Computed values

With optB88-vdW, we obtain for δ-WN (space group P-6m2) a D(E) averaged from about 0.4 eV below to about 0.4 eV above EF of 0.537 states/eV per atom.
With HSE06 hybrid DFT, we obtain for a Ti atom occupying a Cu lattice site in L10 AuCu (space group P4/mmm) (1 of 16 replaced) a D(E) averaged from about 0.4 eV below to about 0.4 eV above EF of 0.260 states/eV per atom.